First-principles data

- HgGa4Sb4Te (R3m), Ga vacancy, site 3a at 0 0 0.2: r2SCAN+rVV10 with HSE06 band edges unpaired electrons (charge -1) 0.00, unpaired electrons (charge -2) 1, unpaired electrons (charge -3) 0.00
- Hf2ON2 (P1), interstitial Hf: r2SCAN with HSE06 band edges (remark: further charges may be stable) unpaired electrons (charge +4) 0.00, unpaired electrons (charge +3) 1, unpaired electrons (charge +2) 0.00, unpaired electrons (charge +1) 1, unpaired electrons (charge -2) 0.00, unpaired electrons (charge -3) 1
- copper zinc tin sulfide (Cu₂ZnSnS₄) (Pmn2₁, orthorhombic), Cu-on-Zn antisite defect (CuZn): r2SCAN with HSE06 band edges unpaired electrons (charge 0) 1, unpaired electrons (charge -1) 0.00
- AgCu₃O₂ (R-3m, rhombohedral), O self-interstitial (Oᵢ): r2SCAN with HSE06 band edges (remark: further charges may be stable) unpaired electrons (charge -1) 1
- MgCdZn2Se4 (I-42m), Li on Mg's site: r2SCAN+rVV10 with HSE06 band edges (remark: further charges may be stable) unpaired electrons (charge 0) 1, unpaired electrons (charge -1) 0.00
- ZnIn₂Se₂S₂ (P1, triclinic), Mg dopant on an In site (MgIn), crystallographic site 1a located at 0.5, 0.49, 0.0: r2SCAN+rVV10 with HSE06 band edges (remark: further charges may be stable) unpaired electrons (charge 0) 1, unpaired electrons (charge -1) 0.00
- BaAl4S7 (Pmn21), interstitial S: r2SCAN with HSE06 band edges unpaired electrons (charge +2) 0.00, unpaired electrons (charge +1) 1, unpaired electrons (charge 0) 0.00, unpaired electrons (charge -2) 0.00
- Na₂Ca₃B₅O₈(SO₄)₂(OH)₂Cl (C2/c, monoclinic), H vacancy defect (VH): r2SCAN with HSE06 band edges unpaired electrons (charge +1) 0.00, unpaired electrons (charge 0) 1, unpaired electrons (charge -1) 0.00
- Ba₂Ti₄O₉F₂ (C2/m, monoclinic), Cr dopant on a Ti site (CrTi), Wyckoff position 4i (0.17, 0, 0.23): r2SCAN with HSE06 band edges (remark: further charges may be stable) unpaired electrons (charge +2) 0.00, unpaired electrons (charge +1) 1, unpaired electrons (charge 0) 2, unpaired electrons (charge -1) 3
- Mg2ZnO3 (Cmc21), N on O's site, site 4a at 0 0.33 0.89: r2SCAN with HSE06 band edges unpaired electrons (charge +1) 2, unpaired electrons (charge 0) 1, unpaired electrons (charge -1) 0.00
- Hf2TiS6 (C2/m), Cl on S's site, site 4i at 0.37 0 0.98: r2SCAN+rVV10 with HSE06 band edges (remark: further charges may be stable) unpaired electrons (charge +1) 0.00, unpaired electrons (charge 0) 1
- Sr₃Sc₂O₆ (I4/mmm, tetragonal), Sc self-interstitial (Scᵢ): r2SCAN with HSE06 band edges (remark: further charges may be stable) unpaired electrons (charge +3) 0.00, unpaired electrons (charge +2) 1